r2SCAN run on Cu₁₁Ga (No. 65) finished: average volume of copper atoms by Bader partitioning = 11.6 Å3, average volume of gallium atoms by Bader partitioning = 12.5 Å3
r²SCAN+rVV10 run on TaNiSe₃ (No. 11) finished: real relative permittivity (n² − k²) at 633 nm = 5.9, absorptive part ε2 of the complex permittivity for 633 nm light = 13
r2SCAN run on La₂Co₂PdP₄ (No. 115) finished: net magnetization = 0.00 μB/atom
r²SCAN+U run on MnV(PO₄)₂ (No. 1) finished: average volume of manganese atoms by Bader partitioning = 10.3 Å3, average volume of vanadium atoms by Bader partitioning = 7.1 Å3, average volume of phosphorus atoms by Bader partitioning = 2.8 Å3, average volume of oxygen atoms by Bader partitioning = 15.2 Å3
HSE06 run on Li₂HgAlF₈ (No. 65) finished: largest sphere-integrated Hg moment magnitude = 0.33 Bohr magnetons, largest sphere-integrated F moment magnitude = 0.18 Bohr magnetons
r2SCAN run on Na₃Nd₂TbS₆ (No. 12) finished: m*_DOS (electrons) = 1.4 m_e, effective density of states at the conduction band edge at 300 K = 4e+19 cm^-3, splitting between the lowest and second-lowest conduction bands = 0.38 eV, hole effective mass = 1.4 m_e, mh* (DOS) = 4.4 m_e, effective density of states in the valence band at 300 K = 2.3e+20 cm^-3
r2SCAN run on TiVMoPt (F-43m) finished: average net Bader charge per Ti atom = 1.41 e, average net Bader charge per V atom = 1.01 e, average net Bader charge per Mo atom = -0.40 e, average net Bader charge per Pt atom = -2.01 e
r2SCAN run on Mg₂HfIn₄ (No. 65) finished: L* (CIELAB colour) = 81, a* = 2, CIE 1976 b* coordinate = 0.00, CIELAB chroma C* = 2
r2SCAN run on VCrMnAl (No. 216) finished: average net Bader charge per V atom = 0.58 e, average net Bader charge per Cr atom = -0.35 e, average net Bader charge per Mn atom = -0.92 e, average net Bader charge per Al atom = 0.69 e
r2SCAN run on Mg₂Ga₅ (No. 139) finished: real relative permittivity (n² − k²) at 633 nm = 6.9, absorptive part ε2 of the complex permittivity for 633 nm light = 48
r²SCAN+U+rVV10 run on Na₂MnI₂Cl₂ (No. 12) finished: volume = 28.6 Å³ per atom
r2SCAN run on Mn₂Au₅ (No. 12) finished: bare conduction-electron plasma energy Ep = 4.91 eV, minimum unscreened plasma energy over polarizations = 4.55 eV, LSPR quality factor −ε′/ε″ (λ = 633 nm) = 0.35, solar absorptivity of the opaque material = 36 %, visible light transmittance of a 10 nm film = 21 %, absorptive part ε2 of the interband dielectric function averaged from 800 to 2500 nm = 42
r2SCAN run on MnRh₁₄Ir (No. 123) finished: net magnetization = 0.00 μB/atom
r²SCAN+rVV10 run on CaPtBi2 (P4/nmm) finished: Pt 5d electron count per atom (filled states) = 9.2, DOS-weighted average of E − EF over occupied Pt 5d states = -3.28 eV, Bi 6s electron count per atom (filled states) = 1.9, DOS-weighted average of E − EF over occupied Bi 6s states = -11.10 eV, Bi 6p electron count per atom (filled states) = 3.6, DOS-weighted average of E − EF over occupied Bi 6p states = -2.91 eV
r2SCAN run on BaCeZn₂Si₂ (No. 164) finished: Zn 3d electron count per atom (filled states) = 9.9, DOS-weighted average of E − EF over occupied Zn 3d states = -7.57 eV, Si 3p electron count per atom (filled states) = 3.8, DOS-weighted average of E − EF over occupied Si 3p states = -2.20 eV
r²SCAN+rVV10 run on C₇H₆Cl₃NO (No. 19) finished: formation enthalpy = -0.17 eV per atom
r2SCAN run on YZr₂Ir₃ (No. 123) finished: Fermi-level DOS projected onto Y 4d orbitals (per eV per Y atom) = 0.63, Fermi-level DOS projected onto Zr 4d orbitals (per eV per Zr atom) = 0.64, Fermi-level DOS projected onto Ir 5d orbitals (per eV per Ir atom) = 0.63
r2SCAN run on BaAm2Si2S8 (Cc) finished: magnetization = 0.43 T
r2SCAN run on TiMnSi₂ (No. 55) finished: Fermi-level DOS projected onto Ti 3d orbitals (per eV per Ti atom) = 0.51, Fermi-level DOS projected onto Mn 3d orbitals (per eV per Mn atom) = 0.50, Fermi-level DOS projected onto Si 3p orbitals (per eV per Si atom) = 0.073
r2SCAN run on ZrPd₁₅In₄ (No. 123) finished: formation enthalpy = -0.56 eV per atom
r2SCAN run on Na₂BaMg(PO₄)₂ (No. 164) finished: Ba 5p electron count per atom (filled states) = 5.9, Ba 5p-band center vs. VBM (occupied states) = -10.03 eV, P 3p electron count per atom (filled states) = 1.1, P 3p-band center vs. VBM (occupied states) = -4.80 eV, O 2p electron count per atom (filled states) = 5.2, O 2p-band center vs. VBM (occupied states) = -2.50 eV
r2SCAN run on TiV₄W₅ (No. 123) finished: shear modulus = 50.9 GPa, Young's modulus = 143 GPa, negative ratio of transverse to axial strain = 0.40, density ρ = 13.2 g/cm^3, bulk modulus B = 242 GPa, A^U = 0.54
r2SCAN run on Au2InSb (Amm2) finished: Au 5d electron count per atom (filled states) = 9.6, DOS-weighted average of E − EF over occupied Au 5d states = -4.94 eV, In 5s electron count per atom (filled states) = 1.5, DOS-weighted average of E − EF over occupied In 5s states = -5.15 eV, In 5p electron count per atom (filled states) = 2.0, DOS-weighted average of E − EF over occupied In 5p states = -3.92 eV
r2SCAN run on In5Ga2 (P-1) finished: bulk modulus = 40 GPa